Calculations on Ce<sub>6</sub>PaS<sub>12</sub> (space group R-3, #148) with r2SCAN+rVV10 yield a magnetic moment of 0.26 μB/atom.
Calculations on TiCu<sub>4</sub>Zn<sub>3</sub> (space group P4/mmm, #123) with DFT (r2SCAN) yield a magnitude of C<sub>Q</sub>(Cu) of 2.31 MHz and a highest ν<sub>NQR</sub>(Cu) of 1.18 MHz.
With DFT (r2SCAN), we obtain for LiCuZrSe<sub>3</sub> (space group P2<sub>1</sub>/m, #11) a hole eff. mass (b direction) of 0.33 m_0, a hole effective mass m<sub>h</sub>* at 19° to the [101] axis of 3.1 m_0 and a hole effective mass m<sub>h</sub>* at 8° to the [10−1] axis of 12 m_0.
With DFT (r2SCAN), we obtain for PdCuAg<sub>4</sub> (space group C2/m, #12) a N_4d(E<sub>F</sub>) of Pd in states/(eV·Pd atom) of 0.25, a N_3d(E<sub>F</sub>) of Cu in states/(eV·Cu atom) of 0.074 and a N_4d(E<sub>F</sub>) of Ag in states/(eV·Ag atom) of 0.045.
With DFT (r2SCAN), we obtain for Ba2Rh2In (space group C2/c) a B<sub>0</sub> of 54 GPa.
With r2SCAN+rVV10, we obtain for Rb3CeY2Te6 (space group C2/m) a magnetic moment of 0.08 μB/atom.
With r2SCAN+U+rVV10, we obtain for MgFe<sub>2</sub>I<sub>8</sub> (space group C2/m, #12) a modulus of the Fe atomic spin moment with SO coupling of 3.78 Bohr magnetons.
Calculations on La<sub>2</sub>AlGe<sub>2</sub> (space group C2/m, #12) with DFT (r2SCAN) yield a shear modulus μ of 42.7 GPa, a modulus of elasticity of 105 GPa, a Poisson ratio of 0.23, a mass density of 5.87 g/cm³, a bulk modulus of 65.3 GPa and a universal anisotropy index A^U of 0.66.
Calculations on BiFe2Si2O9 (space group P1) with r2SCAN+U+rVV10 yield a shear modulus μ of 38.3 GPa, a modulus of elasticity of 96.7 GPa, a Poisson ratio of 0.26, a mass density of 4.97 g/cm³, a bulk modulus of 55.2 GPa and a universal anisotropy index A^U of 3.2.
With r2SCAN+rVV10, we obtain for TlPmCdCl<sub>6</sub> (space group P-31c, #163) a m* of holes parallel to the (001) plane of 1.8 m_0 and a c-axis hole mass m<sub>h</sub>,c of 0.95 m_0.
Calculations on Ca2Pd3Ge2 (space group Pmma) with DFT (r2SCAN) yield a N_3d(E<sub>F</sub>) of Ca in states/(eV·Ca atom) of 0.25, a N_4d(E<sub>F</sub>) of Pd in states/(eV·Pd atom) of 0.28, a N_4s(E<sub>F</sub>) of Ge in states/(eV·Ge atom) of 0.024 and a N_4p(E<sub>F</sub>) of Ge in states/(eV·Ge atom) of 0.58.
With DFT (r2SCAN), we obtain for Sc<sub>4</sub>HfAl<sub>5</sub> (space group P4/mmm, #123) a resistivity × MFP, worst axis of 26.0 ×10⁻¹⁶ Ω m².